DFT results

Compound	System	Functional	Remark	Shortest Rh-Rh distance in the cluster [angstrom]	Shortest distance to a surface O atom [angstrom]	Cluster net charge from Bader analysis [e]	net spin magnetisation of the cluster by Hirshfeld partitioning [Bohr magnetons]	Energy to detach the cluster from the support with its shape held frozen (positive if bound) [eV]
Rh_6 on clean IrO$_{2}$(110)	most stable horizontal arrangement	r2SCAN+rVV10	the thin slab distorts	2.43	2.00	2.05	0.1	14.15